Computed values

r2SCAN+rVV10, without spin-orbit coupling, over all directions gives La3InTe6 (space group P21212) an average electron effective mass of 0.54 m_0.